loss of one H atom from adsorbed CH₃CH₂OH to the Ru(0001) surface, leaving CH₃CH₂O* and H*, at an oxygen precoverage of 9.8 atoms per nm², supercell area of 1.02 nm² / harmonic transition-state theory on r²SCAN+rVV10//rev-vdW-DF2 (remark: the same calculation in rev-vdW-DF2 missed its lab check on clean surfaces' barriers) / decadic logarithm of the forward rate coefficient in s⁻¹ at 200 °C: 1.1 / decadic logarithm of the forward rate coefficient in s⁻¹ at 300 °C: 3.2 / decadic logarithm of the forward rate coefficient in s⁻¹ at 400 °C: 4.7 / log10 of the backward rate constant in site⁻¹ s⁻¹ at 300 °C and unit coverages: 5.6